DFT results

formula; system; method; remark; harmonic vibrational frequency of the O-H stretch [cm⁻¹]; bond length d(O-H) [Å]; QB(H) [e]
interstitial hydrogen in amorphous InGaZnO₄ quenched at 270 K/ps; charge -1, as a hydroxyl whose O is bonded to Zn at 2.00 Å, Ga at 2.05 Å, In at 2.25 Å, with the next O 2.08 Å from H; r2SCAN; "a learned potential made the glass; this method's wavenumbers just missed their lab check"; 3553; 0.975; 0.62